[r2SCAN meta-GGA] Er1 I3 O9 (P21/c): B/G = 0.99, longitudinal elastic wave velocity (vl) = 3.01 km s⁻¹, transverse sound velocity = 1.97 km s⁻¹, average speed of sound = 2.16 km s⁻¹, Debye temperature θD = 260 K, minimum phonon thermal conductivity = 0.63 W m-1 K-1
[r2SCAN meta-GGA] Hf1 P1 Rh1 (P21/m): bulk resistivity times mean free path along the axis where the product is largest = 58.1 ×10⁻¹⁶ Ω m²
[r²SCAN+rVV10] Cl12 Lu1 Rb4 Sb1 (P4/mmm): modulus of the lutetium nuclear quadrupole coupling e²Qq/h = 189 MHz, highest zero-field quadrupole resonance frequency of the Lu nuclei = 40.5 MHz, Sb-site Vzz = -1.65 ×10²¹ V/m², EFG asymmetry (Sb) = 0.00, modulus of the antimony nuclear quadrupole coupling e²Qq/h = 21.7 MHz, highest zero-field quadrupole resonance frequency of the Sb nuclei = 6.51 MHz
[r²SCAN shifted to the HSE06 gap] Ag2CmO4 (C2/c): refractive index at 589 nm nearly normal to the bc plane = 2.94, refractive index at 589 nm at 8° to the c axis = 3.28, refractive index nb at 589 nm = 3.69
[r2SCAN meta-GGA] As4 Sc1 Y1 Zr2 (P2/m): unscreened plasma energy of the conduction electrons = 4.61 eV, lowest unscreened intraband plasma energy over electric-field directions = 4.30 eV, ħω of the lowest plasmon = 17.53 eV, total solar absorptance of an opaque surface = 55 %, luminous transmittance of a 10 nm thick film = 39 %, hyperbolic window width = 0.00 eV
[HSE06 hybrid DFT] AgPuF5 (C2/c): computed Eg = 2.88 eV
[r²SCAN+rVV10] Cs2 Hf1 Te3 (Cmcm): Bader partial charge averaged over Cs sites = 0.79 e, Bader partial charge averaged over Hf sites = 1.80 e, Bader partial charge averaged over Te sites = -1.12 e
[r²SCAN+rVV10] C6H18FeHgN4S5Sb2 (P-1): NN Hg–S separation = 2.48 angstrom
[r2SCAN meta-GGA] Ba2 Ge5 Zn3 (Ibam): ⟨V_Bader⟩(Ba) = 25.7 Å^3, ⟨V_Bader⟩(Zn) = 17.2 Å^3, ⟨V_Bader⟩(Ge) = 23.7 Å^3
[r²SCAN shifted to the HSE06 gap] C4 Mg1 O12 Zn3 (R-3): long-wavelength refractive index = 1.73, high-frequency dielectric constant = 2.99, refractive index at 589 nm = 1.75, static electronic birefringence = 0.202, birefringence at 589 nm = 0.212, Abbe coefficient = 64
[r2SCAN meta-GGA] Ir1 Nb1 Ta2 (Fm-3m): elastic constant C11 = 452 GPa, elastic constant C12 = 148 GPa, elastic constant C44 = 95.4 GPa
[r2SCAN meta-GGA] Nb1 Pd1 Pt1 Ru1 (Pmmm): average interband ε₂ between 800 and 2500 nm = 45
[r2SCAN meta-GGA] Fe3Pd5 (P4/mmm): net magnetization = 1.41 μB/atom
[r²SCAN+rVV10] Ca6Sb3O2 (I4/mmm): Re(ε) at 633 nm = 5.3, ε2 at 633 nm = 0.21
[r2SCAN meta-GGA] Au1 Co4 Hf1 (F-43m): volume-normalized absorption cross section of a small nanosphere in water (400–700 nm) = 15 μm²/μm³, volume-normalized absorption cross section of a small nanosphere in water (700–1350 nm) = 4.4 μm²/μm³
[r²SCAN+U] MnAsO4 (Cc): NV (300 K) = 1.1e+20 cm⁻³, energy separation to the next valence band of the same spin = 0.29 eV, energy separation between the spin-up and spin-down valence-band maxima = 1.10 eV
[r²SCAN+rVV10] FrCuPaSe3 (Cmcm): occupied Se 4p band center relative to the valence band maximum = -3.47 eV
[HSE06 hybrid DFT] La1 Ni2 Sb1 Sn1 (P4/nmm): computed Eg = 0.00 eV
[r²SCAN shifted to the HSE06 gap] Cs1 F3 K1 Na1 (P21/m): long-wavelength refractive index = 1.45, high-frequency dielectric constant = 2.10, refractive index at 589 nm = 1.46, static electronic birefringence = 0.006, birefringence at 589 nm = 0.007, Abbe coefficient = 83
[r2SCAN meta-GGA] Ca1 Ga3 Zn2 (P6/mmm): Bader partial charge averaged over Ca sites = 1.39 e, Bader partial charge averaged over Zn sites = -0.14 e, Bader partial charge averaged over Ga sites = -0.37 e
[r2SCAN meta-GGA] Al3 Ir1 La1 (I4mm): average volume per atom = 20.2 A^3/atom
[r2SCAN meta-GGA] Mg1 Tl1 Y1 (P-62m): imaginary dielectric function ε2 (interband only) at 3 eV = 14, imaginary dielectric function ε2 (interband only) at 5 eV = 7.2
[r2SCAN meta-GGA] Ca3Mn2O6 (I4/mmm): site-averaged Mn spin moment (incl. induced contributions) = 3.75 μB
[r2SCAN meta-GGA] Sr3TiGe2O9 (P-3m1): r2SCAN-calculated gap in the absence of spin-orbit effects = 3.03 eV
[r2SCAN meta-GGA] Ce2 Ir1 Rh1 (P21/m): plasma energy ħω_p = 3.47 eV, RMS Fermi velocity = 2.91 ×10⁵ m/s, electrical resistivity times electron MFP = 12.8 ×10⁻¹⁶ Ω m², smallest principal plasma frequency = 3.26 eV, max. plasma freq. = 3.61 eV, product of resistivity and electron mean free path along the most favourable axis = 12.1 ×10⁻¹⁶ Ω m²
[HSE06 hybrid DFT] CsNa(SH)2 (I4/m): computed minimum vertical gap between the valence and conduction bands = 4.52 eV, computed Eg (with SOC) = 4.40 eV
[r²SCAN+rVV10] C14H16BrNO4 (P21): modulus of the bromine nuclear quadrupole coupling e²Qq/h = 547 MHz, highest zero-field quadrupole resonance frequency of the Br nuclei = 274 MHz
[r²SCAN+U] Co1 Cr1 O4 (Pnma): largest on-site spin moment (sphere-integrated) = 2.54 μB, average spin splitting in the highest 1 eV of occupied states = 0.025 eV, average spin splitting within 1 eV above the conduction band minimum = 0.009 eV, E(best non-AM order) − E(best AM order) = 1.0 meV per magnetic atom
[r2SCAN meta-GGA] Y2Rh5SiB2 (P4/mbm): average interband ε₂ between 800 and 2500 nm = 31
[r2SCAN meta-GGA] Cl3 F1 H2 Rb2 (Fmm2): electron effective mass m* = 0.47 m_0
[r2SCAN meta-GGA] Ge1 Mn4 S8 (R-3m): average volume per atom = 19.1 A^3/atom
[r²SCAN+rVV10] C19H14Au2Cl2NP (P-1): 2p orbital population per C atom (occupied states) = 2.9, occupied C 2p band center relative to the valence band maximum = -4.44 eV, 3p orbital population per P atom (occupied states) = 2.7, occupied P 3p band center relative to the valence band maximum = -4.40 eV, 3p orbital population per Cl atom (occupied states) = 5.6, occupied Cl 3p band center relative to the valence band maximum = -1.52 eV